DFT results

crystal, symmetry, case, theory, remark, result
Pd6GeSi2, P-6, -, r2SCAN, -, density of states within about 0.2 eV of the Fermi level 0.204 states/eV per atom
TiCoAl, I4mm, [001] axis strained uniaxially by -1%, WC, -, density of states within about 0.2 eV of the Fermi level 0.967 states/eV per atom; mean Fermi velocity 2.210 10⁵ m/s
W2Ru3Ir3, P-6m2, -, HSE06, -, density of states within about 0.2 eV of the Fermi level 0.291 states/eV per atom
Nb2SiC, P63/mmc, in the Nb2GaC lattice, LDA, -, density of states within about 0.2 eV of the Fermi level 0.542 states/eV per atom
Zr2AlN, R-3m, -, MS-B86bl, -, density of states within about 0.2 eV of the Fermi level 0.360 states/eV per atom; mean Fermi velocity 4.768 10⁵ m/s
In3NPSb, P3m1, -, MS1, -, density of states within about 0.2 eV of the Fermi level 0.175 states/eV per atom
CaCo2SiSb, I4mm, (001) plane strained biaxially by +2.4%, rMS-RPBEl, -, density of states within about 0.2 eV of the Fermi level 0.682 states/eV per atom
AgAl4, R-3m, -, PBEsol, -, density of states within about 0.2 eV of the Fermi level 0.316 states/eV per atom
SrGa5, P6/mmm, -, AM05, -, density of states within about 0.2 eV of the Fermi level 0.410 states/eV per atom
Cs2ZnF5, P4/mmm, "(001)-plane biaxial strain: +2%, cell clamped out of plane", LDA, "doubtful: the average over energy may be far from the value at the Fermi level itself, and can even change the other way", density of states within about 0.2 eV of the Fermi level 0.888 states/eV per atom
Pt2CoAl3, P4/mmm, "+1.5% [110] uniaxial strain, lateral dimensions fixed", PBEsol, -, "density of states within about 0.2 eV of the Fermi level 0.567 states/eV per atom; energy relative to the unstrained cell 2.833 meV/atom; uniaxial stress, positive in tension 4.290 GPa"
Ti6LiAs2, P-62m, -, r2SCAN, -, density of states within about 0.2 eV of the Fermi level 0.871 states/eV per atom
PdCu3, I4/mmm, -, LDA, -, density of states within about 0.2 eV of the Fermi level 0.322 states/eV per atom; mean Fermi velocity 8.017 10⁵ m/s
NbO-type WN, -, (001) plane strained biaxially by -1%, PBEsol, -, "density of states within about 0.2 eV of the Fermi level 0.284 states/eV per atom; Drude plasma energy (mean over directions) 5.708 eV; Drude plasma energy (in the basal plane) 5.701 eV; Drude plasma energy (along c) 5.723 eV; resistivity times mean free path, ρλ (mean over directions) 10.73 10⁻¹⁶ Ω m²; resistivity times mean free path, ρλ (in the basal plane) 10.73 10⁻¹⁶ Ω m²"
WVRu6, P-6m2, -, r2SCAN+D3(BJ)+SOC, -, density of states within about 0.2 eV of the Fermi level 1.237 states/eV per atom
Fe5Ga, Cmmm, -, optB88-vdW, -, density of states within about 0.2 eV of the Fermi level 0.950 states/eV per atom; spin polarisation near the Fermi level -13.38 %; largest spin moment on one atom 2.225 μB
ZrPt2Cu, I4/mmm, on the lattice of TiPt2Cu, r2SCAN, -, density of states within about 0.2 eV of the Fermi level 0.336 states/eV per atom; mean Fermi velocity 6.181 10⁵ m/s
MgNbCuNi, F-43m, in the MgNbIrNi lattice, WC, -, density of states within about 0.2 eV of the Fermi level 0.497 states/eV per atom; mean Fermi velocity 2.700 10⁵ m/s; largest spin moment on one atom 0.000 μB
Ti4RhPd, P4/mmm, (001) plane strained biaxially by -1%, PBEsol, -, "density of states within about 0.2 eV of the Fermi level 0.669 states/eV per atom; energy relative to the unstrained cell 1.751 meV/atom; mean in-plane stress, positive in tension -1.841 GPa"
ZrNb3N4, I4/mmm, -, PBEsol, -, density of states within about 0.2 eV of the Fermi level 0.454 states/eV per atom
ZrSbSe, Immm, -, LDA (VWN), -, density of states within about 0.2 eV of the Fermi level 0.202 states/eV per atom
RhPt, Pm-3m, -, rVV10, -, density of states within about 0.2 eV of the Fermi level 1.760 states/eV per atom; mean Fermi velocity 3.183 10⁵ m/s
VO2, Fm-3m, in the CrO2 lattice, PBEsol+U+SOC, -, "density of states within about 0.2 eV of the Fermi level 0.604 states/eV per atom; largest spin moment on one atom 1.238 μB; largest orbital moment on one atom, in size 0.036 μB"
MgPdAgIn, F-43m, -, LDA, -, density of states within about 0.2 eV of the Fermi level 0.298 states/eV per atom; mean Fermi velocity 11.87 10⁵ m/s